Computed values

- Pt4S3Se3Te2 (Pm), -0.8% uniaxial strain along [010]: DFT-PBE density of states N(E) averaged over approximately EF ± 0.4 eV 0.231 states/eV per atom